GGA-PBE run on Pb2SeSO6, nanosheet (remark: doubtful) finished: hole mass (harmonic mean over directions) = 6.554 m_e
GGA-PBEsol run on V2Al5 (P4/mbm), (100) surface, 4.5 Å film finished: work function = 4.21 eV
HSE06@PBE run on KLiAu2S2 (Amm2), (010)-oriented surface, film thickness 5.9 Å (remark: doubtful: the cells may differ in a second way, such as a distortion that only some of them made, so their differences needn't come from the stated change) finished: ionization potential = 5.41 eV
GGA-PBE run on MgZnAl4O8 (F-43m) finished: volume = 9.7 Å³ per atom
GGA-PBEsol run on ordered W0.75Mo0.25 (Cmmm) finished: energy of formation = 0.00 eV per atom
r²SCAN run on YSc4Al2N7 (Cm) finished: lattice constant a = 10.66 Å, lattice constant b = 3.197 Å, lattice constant c = 9.335 Å
SCAN run on NaLiSc2Te4 (P4/mmm) (remark: doubtful: the average over energy may be far from the value at the Fermi level itself, and can even change the other way) finished: density of states within about 0.4 eV of the Fermi level = 0.145 states/eV per atom
rSCAN run on RbNaHI (P4mm) (remark: doubtful: it includes the strain energy of another functional's geometry) finished: energy of formation = -0.91 eV per atom
LDA+U run on ordered Zr0.5Ti0.5O2 (I-4m2), (100)-oriented surface, film thickness 5.8 Å finished: electron affinity = 3.96 eV
PBE0@PBE run on Mg2PBr (R3m), (11-20)-oriented surface, film thickness 12.7 Å finished: electron affinity = 3.57 eV
vdW-DF run on Mn8Ru4SiGe3 (P-43m) (remark: doubtful) finished: calculated band gap = 0.00 eV
PET-MAD-S 1.6 (machine-learned potential) run on Al2Ru (Fm-3m) finished: volume = 16.7 Å³ per atom